- TiSiO4 in F-43m, at 4 GPa: GGA-PBEsol a 7.823 Å, density 1.941 g/cc, average nearest-neighbor distance 1.638 Å, d_min(Ti–first shell) 1.777 Å, largest Ti–ligand distance in the first coordination shell 1.777 Å, dilatation ΔV/V -3.178 %
- ordered In0.25Ga0.75Se in P3m1: PBE+D3(BJ) a 3.834 Å, lattice constant c 16.05 Å, density 5.200 g/cc, average nearest-neighbor distance 2.514 Å
- TiWO5 in Pm, -2% biaxial strain in the (001) plane: r²SCAN a 6.021 Å, length of lattice vector b 3.634 Å, lattice constant c 7.481 Å, density 6.330 g/cc, average nearest-neighbor distance 1.838 Å, d_min(Ti–first shell) 1.834 Å
- SnCr2O4 in Ama2: PBE+U a 8.419 Å, length of lattice vector b 10.71 Å, lattice constant c 5.211 Å